Calculated properties

When the initial uptake of HfCl4 after the inhibitor butyl(dimethylamino)dimethylsilane (100 Pa; a layer with a one-molecule gap in each cell wherever it stays) on clean (110) surface of tungsten in comparison with amorphous SiO2 bearing 4.1 OH per square nanometer (precursor pressure at the surface 10 Pa) is calculated with transition-state theory on r2SCAN+rVV10 (no better than guessing on published processes) (remark: this method missed its lab check on sticking probabilities; first steps on ideal surfaces, not a film's selectivity; one patch of a glass that a learned potential made; the slab has a lower form; this approach missed its lab check on selectivity; uptake on SiO2 may be too high; uptake on W(110) is rough), the log10 of the uptake rate on W(110) over that on SiO2 (150 °C) is 0.3, the log10 of the uptake rate on W(110) over that on SiO2 (250 °C) is 0.5 and the log10 of the uptake rate on W(110) over that on SiO2 (350 °C) is 0.5.